First-principles data

Q: What does HISS give for the silicon self-interstitial (Si_i) in α-quartz SiO2 (net magnetization 0 μB (q = +4), 1 μB (q = +3), metastable geometry for q = +4) (remark: one charge is never the lowest (negative U); an unsure charge correction; one vibration describes it poorly; such values missed their lab check)?
A: The Huang Rhys factor (charge +4, from the geometry of charge +3) is 99, the effective phonon energy (charge +4, along the +4/+3 configuration coordinate) is 32 meV, the Huang Rhys factor (charge +3, from the geometry of charge +4) is 150, the effective phonon energy (charge +3, along the +4/+3 configuration coordinate) is 19 meV and the emission width at 0 K (electron capture at charge +4) is 0.51 eV.

Task: estimate the RPBE//rev-vdW-DF2 result for a layer of adsorbed (CH3)3CN on silicon-terminated Mo5Si3 (110) (1.68 nm² of surface per periodic cell) (remark: not checked against measurements).
Answer: mean formation energy per adsorbate (0.6 per nm², against CH4(g), NH3(g) and H2(g)) 3.39 eV, mean formation energy per adsorbate (1.2 per nm², against CH4(g), NH3(g) and H2(g)) 3.41 eV, mean formation energy per adsorbate (1.8 per nm², against CH4(g), NH3(g) and H2(g)) 3.42 eV, mean formation energy per adsorbate (2.4 per nm², against CH4(g), NH3(g) and H2(g)) 3.47 eV, mean formation energy per adsorbate (3.0 per nm², against CH4(g), NH3(g) and H2(g)) 3.82 eV and mean formation energy per adsorbate (3.6 per nm², against CH4(g), NH3(g) and H2(g)) 4.12 eV

Q: What does HSE06 give for a Si dangling bond (backed by two Si and one Ge, a model of the Pb1 centre) near the interface of SiO2 on Si0.75Ge0.25(001) coherently strained to Si (1.0 Å into the Si0.75Ge0.25 from interface 1, total charge 0, reaction: Si• + HCl → Si-Cl + H) (remark: one path at one site in one model; not checked against measurements)?
A: The energy of the initial state relative to the neutral dangling bond alone and HCl in the gas is 0.23 eV, the energy of the final state relative to the neutral dangling bond alone and HCl in the gas is 1.52 eV and the reaction energy from separated reactants to separated products is 1.50 eV.

Task: estimate the r2SCAN+rVV10//rev-vdW-DF2 result for SiH3 overlayer on Ru(0001) (1.02 nm² of surface per periodic cell) (remark: a forced packing, past saturation).
Answer: mean formation energy per adsorbate (7.9 per nm², against SiH4(g) and H2(g)) -1.91 eV